At the binary-encounter-Bethe (BEB) theory on G0W0 levels//ωB97X-D3(BJ) level, gaseous BH2(NEt2) (name: (diethylamino)borane) (remark: not checked against measurements) shows a total EI cross section (70 eV) of 16.5 Å², a total EI cross section (100 eV) of 16.0 Å², a total EI cross section (200 eV) of 12.6 Å², a total EI cross section (500 eV) of 7.36 Å² and a total EI cross section (1000 eV) of 4.45 Å².
At the binary-encounter-Bethe (BEB) theory on G0W0 levels//ωB97X-D3(BJ) level, gaseous SnH3(NHMe) (name: trihydrido(methylamido)tin) (remark: not checked against measurements) shows a total EI cross section (70 eV) of 11.0 Å², a total EI cross section (100 eV) of 10.5 Å², a total EI cross section (200 eV) of 8.00 Å², a total EI cross section (500 eV) of 4.56 Å² and a total EI cross section (1000 eV) of 2.73 Å².
According to binary-encounter-Bethe (BEB) theory on G0W0 levels//ωB97X-D3(BJ), gaseous GeH2(NH2)2 (name: diaminogermane) (remark: not checked against measurements) has a total EI cross section (70 eV) of 9.91 Å², a total EI cross section (100 eV) of 9.54 Å², a total EI cross section (200 eV) of 7.46 Å², a total EI cross section (500 eV) of 4.32 Å² and a total EI cross section (1000 eV) of 2.60 Å².
At the binary-encounter-Bethe (BEB) theory on G0W0 levels//ωB97X-D3(BJ) level, gaseous PFCl (name: chlorofluorophosphorus) (remark: not checked against measurements) shows a total EI cross section (70 eV) of 7.55 Å², a total EI cross section (100 eV) of 7.40 Å², a total EI cross section (200 eV) of 5.95 Å², a total EI cross section (500 eV) of 3.53 Å² and a total EI cross section (1000 eV) of 2.15 Å².
According to binary-encounter-Bethe (BEB) theory on G0W0 levels//ωB97X-D3(BJ), gaseous Fe(CO)(NO)2 (name: carbonyldinitrosyliron) (remark: not checked against measurements; spin-contaminated) has a total EI cross section (70 eV) of 12.8 Å², a total EI cross section (100 eV) of 13.3 Å², a total EI cross section (200 eV) of 11.7 Å², a total EI cross section (500 eV) of 7.60 Å² and a total EI cross section (1000 eV) of 4.81 Å².
According to binary-encounter-Bethe (BEB) theory on G0W0 levels//ωB97X-D3(BJ), gaseous SnClBr2 (name: dibromochlorotin) (remark: not checked against measurements) has a total EI cross section (70 eV) of 15.8 Å², a total EI cross section (100 eV) of 14.6 Å², a total EI cross section (200 eV) of 10.8 Å², a total EI cross section (500 eV) of 6.00 Å² and a total EI cross section (1000 eV) of 3.55 Å².
At the binary-encounter-Bethe (BEB) theory on G0W0 levels//ωB97X-D3(BJ) level, gaseous SiEtF (name: ethylfluorosilicon) (remark: not checked against measurements) shows a total EI cross section (70 eV) of 10.2 Å², a total EI cross section (100 eV) of 10.0 Å², a total EI cross section (200 eV) of 8.00 Å², a total EI cross section (500 eV) of 4.73 Å² and a total EI cross section (1000 eV) of 2.88 Å².
At the binary-encounter-Bethe (BEB) theory on G0W0 levels//ωB97X-D3(BJ) level, gaseous Mg(SiMe3)Cl (name: chloro(trimethylsilyl)magnesium) (remark: not checked against measurements) shows a total EI cross section (70 eV) of 20.0 Å², a total EI cross section (100 eV) of 18.8 Å², a total EI cross section (200 eV) of 14.2 Å², a total EI cross section (500 eV) of 7.98 Å² and a total EI cross section (1000 eV) of 4.75 Å².
At the binary-encounter-Bethe (BEB) theory on G0W0 levels//ωB97X-D3(BJ) level, gaseous Sn(O)H (name: hydridooxotin) (remark: not checked against measurements) shows a total EI cross section (70 eV) of 6.29 Å², a total EI cross section (100 eV) of 5.97 Å², a total EI cross section (200 eV) of 4.61 Å², a total EI cross section (500 eV) of 2.66 Å² and a total EI cross section (1000 eV) of 1.60 Å².
According to binary-encounter-Bethe (BEB) theory on G0W0 levels//ωB97X-D3(BJ), gaseous MoCl5 (name: molybdenum pentachloride) (remark: not checked against measurements) has a total EI cross section (70 eV) of 21.9 Å², a total EI cross section (100 eV) of 20.9 Å², a total EI cross section (200 eV) of 16.2 Å², a total EI cross section (500 eV) of 9.32 Å² and a total EI cross section (1000 eV) of 5.60 Å².
At the binary-encounter-Bethe (BEB) theory on G0W0 levels//ωB97X-D3(BJ) level, gaseous SiCl2(PH3) (name: dichloro(phosphine)silicon) (remark: not checked against measurements) shows a total EI cross section (70 eV) of 15.9 Å², a total EI cross section (100 eV) of 14.8 Å², a total EI cross section (200 eV) of 11.0 Å², a total EI cross section (500 eV) of 6.13 Å² and a total EI cross section (1000 eV) of 3.63 Å².
At the binary-encounter-Bethe (BEB) theory on G0W0 levels//ωB97X-D3(BJ) level, gaseous AuMe (name: methylgold) (remark: not checked against measurements) shows a total EI cross section (70 eV) of 10.5 Å², a total EI cross section (100 eV) of 10.2 Å², a total EI cross section (200 eV) of 8.22 Å², a total EI cross section (500 eV) of 4.90 Å² and a total EI cross section (1000 eV) of 2.99 Å².
At the binary-encounter-Bethe (BEB) theory on G0W0 levels//ωB97X-D3(BJ) level, gaseous Ge(OH)(Me-amd) (name: (N,N'-dimethylacetamidinato)(hydroxo)germanium) (remark: not checked against measurements) shows a total EI cross section (70 eV) of 21.2 Å², a total EI cross section (100 eV) of 20.6 Å², a total EI cross section (200 eV) of 16.4 Å², a total EI cross section (500 eV) of 9.63 Å² and a total EI cross section (1000 eV) of 5.84 Å².
At the binary-encounter-Bethe (BEB) theory on G0W0 levels//ωB97X-D3(BJ) level, gaseous CF2Br (name: bromodifluoromethyl radical) (remark: not checked against measurements) shows a total EI cross section (70 eV) of 7.59 Å², a total EI cross section (100 eV) of 7.66 Å², a total EI cross section (200 eV) of 6.45 Å², a total EI cross section (500 eV) of 4.00 Å² and a total EI cross section (1000 eV) of 2.48 Å².
At the binary-encounter-Bethe (BEB) theory on G0W0 levels//ωB97X-D3(BJ) level, gaseous SiH(NH2)3 (name: triaminosilane) (remark: not checked against measurements) shows a total EI cross section (70 eV) of 12.0 Å², a total EI cross section (100 eV) of 11.7 Å², a total EI cross section (200 eV) of 9.28 Å², a total EI cross section (500 eV) of 5.43 Å² and a total EI cross section (1000 eV) of 3.29 Å².
At the binary-encounter-Bethe (BEB) theory on G0W0 levels//ωB97X-D3(BJ) level, gaseous Pd(allyl)F (name: (allyl)fluoropalladium) (remark: not checked against measurements) shows a total EI cross section (70 eV) of 15.0 Å², a total EI cross section (100 eV) of 15.0 Å², a total EI cross section (200 eV) of 12.6 Å², a total EI cross section (500 eV) of 7.72 Å² and a total EI cross section (1000 eV) of 4.77 Å².